Simulation summary

Task: estimate the transition-state theory on r2SCAN+rVV10 (no better than guessing on published processes) result for the initial uptake of MoCl5 after the inhibitor 3-hexyne (100 Pa; a layer with a one-molecule gap in each cell wherever it stays) on bare molybdenum(110) versus amorphous HfO$_2$, OH coverage 6.7 nm⁻² (precursor pressure of 10 Pa) (remark: this method missed its lab check on sticking probabilities; first steps on ideal surfaces, not a film's selectivity; one patch of a glass that a learned potential made; this approach missed its lab check on selectivity; uptake on HfO2 may be too high; uptake on Mo(110) may be too high).
Answer: decadic logarithm of the uptake rate ratio r(Mo(110))/r(HfO$_2$) at 250 °C 0.0, decadic logarithm of the uptake rate ratio r(Mo(110))/r(HfO$_2$) at 400 °C 0.0 and decadic logarithm of the uptake rate ratio r(Mo(110))/r(HfO$_2$) at 550 °C 0.0